{"formula": "ligand redistribution WH(CH3)5(g) + SiH4(g) → WH2(CH3)4(g) + SiH3CH3(g)", "xc": "ωB97M-V//ωB97X-D3(BJ)", "remark": "not checked against measurements", "298 K activation enthalpy for the singlet channel measured from the separated-reactant asymptote [kJ/mol]": 30.7}
{"formula": "SiHCl2OCH3 + CH3OH → SiHCl(OCH3)2 + HCl (gas-phase protonolysis)", "xc": "PBE0-D3(BJ)//ωB97X-D3(BJ)", "remark": "the same calculation in ωB97M-V missed its lab check on activation energies; part of the path wasn't followed, so the barrier may be higher", "298 K activation enthalpy for the singlet channel measured from the separated-reactant asymptote [kJ/mol]": 43.5}
{"formula": "gas-phase abstraction WH2Cp2 + Br → WHCp2 + HBr", "xc": "PBE0-D3(BJ)//ωB97X-D3(BJ)", "remark": "the same calculation in ωB97M-V missed its lab check on activation energies; the saddle lies below the separated products; strong spin-orbit coupling is left out", "298 K activation enthalpy for the doublet channel measured from the separated-reactant asymptote [kJ/mol]": -103.2}
{"formula": "gas-phase protolysis Cu(iPr-amd) + HN(CH3)2 → Cu(N(CH3)2) + HiPr-amd", "case": "HiPr-amd: N,N'-diisopropylacetamidine, iPr-amd: N,N'-diisopropylacetamidinate", "xc": "r2SCAN-D4//ωB97X-D3(BJ)", "remark": "the same calculation in ωB97M-V missed its lab check on activation energies; the saddle lies below the separated products", "298 K activation enthalpy for the singlet channel measured from the separated-reactant asymptote [kJ/mol]": -110.7}
{"formula": "gas-phase protolysis ScCp2Cl + HCl → ScCpCl2 + CpH", "xc": "PW6B95-D3(BJ)//ωB97X-D3(BJ)", "remark": "the same calculation in ωB97M-V missed its lab check on activation energies; the saddle lies below the separated products", "298 K activation enthalpy for the singlet channel measured from the separated-reactant asymptote [kJ/mol]": 3.0}
{"formula": "WClF5 + HCl → WCl2F4 + HF (gas-phase protonolysis)", "xc": "PBE0-D3(BJ)//ωB97X-D3(BJ)", "remark": "the same calculation in ωB97M-V missed its lab check on activation energies", "298 K activation enthalpy for the singlet channel measured from the separated-reactant asymptote [kJ/mol]": 96.9}
{"formula": "gas-phase abstraction Sc(MeCp)3 + CH3 → Sc(cyclo[C(CH2)CHCHCHCH])(MeCp)2 + CH4", "xc": "PBE0-D3(BJ)//ωB97X-D3(BJ)", "remark": "the same calculation in ωB97M-V missed its lab check on activation energies", "298 K activation enthalpy for the doublet channel measured from the separated-reactant asymptote [kJ/mol]": 21.7}
{"formula": "ligand redistribution NbHF4(g) + SiH4(g) → NbH2F3(g) + SiH3F(g)", "xc": "CCSD(T)//ωB97X-D3(BJ)", "remark": "not checked against measurements; its basis overbinds saddles with such heavy atoms, so the barrier is probably too low", "298 K activation enthalpy for the singlet channel measured from the separated-reactant asymptote [kJ/mol]": 70.4}
{"formula": "abstraction reaction WOF4 + SiH3 → WOF3 + SiH3F in the gas phase", "xc": "ωB97M-V//ωB97X-D3(BJ)", "remark": "this method missed its lab check on activation energies; a lower saddle may exist; strong spin-orbit coupling is left out", "298 K activation enthalpy for the doublet channel measured from the separated-reactant asymptote [kJ/mol]": 18.6}
{"formula": "the gas-phase ligand exchange PtF6 + Ga(CH3)3 → Pt(CH3)F5 + Ga(CH3)2F", "xc": "PW6B95-D3(BJ)//ωB97X-D3(BJ)", "remark": "not checked against measurements; the saddle lies below the separated products; a far lower saddle may exist; strong spin-orbit coupling is left out", "ΔH‡(298 K) relative to separated reactants on the triplet surface [kJ/mol]": -260.0}
{"formula": "gas-phase abstraction Mo(PhMe)2 + OH → Mo(cyclo[C(CH2)CHCHCHCHCH])(PhMe) + H2O", "xc": "PW6B95-D3(BJ)//ωB97X-D3(BJ)", "remark": "the same calculation in ωB97M-V missed its lab check on activation energies", "298 K activation enthalpy for the doublet channel measured from the separated-reactant asymptote [kJ/mol]": -81.4}
{"formula": "ligand redistribution WOF4(g) + Ga(CH3)3(g) → WO(CH3)F3(g) + Ga(CH3)2F(g)", "xc": "ωB97M-V//ωB97X-D3(BJ)", "remark": "not checked against measurements; a lower saddle may exist", "298 K activation enthalpy for the singlet channel measured from the separated-reactant asymptote [kJ/mol]": 10.6}
{"formula": "the gas-phase protolysis W(NH2)3F3 + NH3 → W(NH2)4F2 + HF", "xc": "PBE0-D3(BJ)//ωB97X-D3(BJ)", "remark": "the same calculation in ωB97M-V missed its lab check on activation energies; the saddle lies below the separated products", "298 K activation enthalpy for the singlet channel measured from the separated-reactant asymptote [kJ/mol]": 77.9}
{"formula": "WBr5 + CH3CH(CH3)OH → W(CH3CH(CH3)O)Br4 + HBr (protonolysis, gas phase)", "xc": "PW6B95-D3(BJ)//ωB97X-D3(BJ)", "remark": "the same calculation in ωB97M-V missed its lab check on activation energies; strong spin-orbit coupling is left out", "298 K activation enthalpy for the doublet channel measured from the separated-reactant asymptote [kJ/mol]": -11.6}
{"formula": "gas-phase protolysis NbCp(CO)4 + HI → NbI(CO)4 + CpH", "xc": "PBE0-D3(BJ)//ωB97X-D3(BJ)", "remark": "the same calculation in ωB97M-V missed its lab check on activation energies", "298 K activation enthalpy for the singlet channel measured from the separated-reactant asymptote [kJ/mol]": 107.9}
{"formula": "the gas-phase protolysis MoF6 + CH3SH → Mo(CH3S)F5 + HF", "xc": "r2SCAN-D4//ωB97X-D3(BJ)", "remark": "the same calculation in ωB97M-V missed its lab check on activation energies", "298 K activation enthalpy for the singlet channel measured from the separated-reactant asymptote [kJ/mol]": 46.3}
{"formula": "gas-phase insertion Ti(CH3)2Cp2 + SiCl2 → Ti(SiCl2CH3)(CH3)Cp2", "xc": "PW6B95-D3(BJ)//ωB97X-D3(BJ)", "remark": "the same calculation in ωB97M-V missed its lab check on activation energies", "298 K activation enthalpy for the singlet channel measured from the separated-reactant asymptote [kJ/mol]": -22.0}
{"formula": "the gas-phase ligand exchange Cu(acac)2 + Si2H6 → CuH(acac) + CH3C(O)CHC(CH3)OSiH2SiH3", "case": "acac: acetylacetonate", "xc": "r2SCAN-D4//ωB97X-D3(BJ)", "remark": "not checked against measurements; the saddle lies below the separated products; a lower saddle may exist", "298 K activation enthalpy for the doublet channel measured from the separated-reactant asymptote [kJ/mol]": 73.8}
{"formula": "the gas-phase protolysis Ga(C2H5)3 + CH3CH2OH → Ga(CH3CH2O)(C2H5)2 + C2H6", "xc": "PBE0-D3(BJ)//ωB97X-D3(BJ)", "remark": "the same calculation in ωB97M-V missed its lab check on activation energies", "298 K activation enthalpy for the singlet channel measured from the separated-reactant asymptote [kJ/mol]": 20.2}
{"formula": "gas-phase protolysis of SiI2(CH3)(N(CH3)2) by HI to SiI3N(CH3)2 + CH4", "xc": "ωB97M-V//ωB97X-D3(BJ)", "remark": "this method missed its lab check on activation energies", "298 K activation enthalpy for the singlet channel measured from the separated-reactant asymptote [kJ/mol]": 188.2}
{"formula": "gas-phase protolysis Rh(EtCp)(cod) + HCOOH → Rh(HCOO)(cod) + EtCpH", "case": "EtCpH: 1-ethylcyclopentadiene, cod: 1,5-cyclooctadiene", "xc": "r2SCAN-D4//ωB97X-D3(BJ)", "remark": "the same calculation in ωB97M-V missed its lab check on activation energies; part of the path wasn't followed, so the barrier may be higher", "298 K activation enthalpy for the singlet channel measured from the separated-reactant asymptote [kJ/mol]": 71.9}
{"formula": "RhF6 + CH3CH(CH3)OH → Rh(CH3CH(CH3)O)F5 + HF (protonolysis, gas phase)", "xc": "PW6B95-D3(BJ)//ωB97X-D3(BJ)", "remark": "the same calculation in ωB97M-V missed its lab check on activation energies; spin-contaminated; part of the path wasn't followed, so the barrier may be higher", "298 K activation enthalpy for the doublet channel measured from the separated-reactant asymptote [kJ/mol]": 19.0}
{"formula": "gas-phase protonolysis RuOF4 + (CH3)3CNH2 → RuO((CH3)3CNH)F3 + HF", "xc": "r2SCAN-D4//ωB97X-D3(BJ)", "remark": "the same calculation in ωB97M-V missed its lab check on activation energies", "298 K activation enthalpy for the singlet channel measured from the separated-reactant asymptote [kJ/mol]": -63.8}
{"formula": "gas-phase ligand exchange Mo((CH3)3CN)2(N(CH3)2)2 + SiH2Cl2 → Mo((CH3)3CN)2(N(CH3)2)Cl + SiH2ClN(CH3)2", "xc": "PBE0-D3(BJ)//ωB97X-D3(BJ)", "remark": "not checked against measurements", "298 K activation enthalpy for the singlet channel measured from the separated-reactant asymptote [kJ/mol]": -3.7}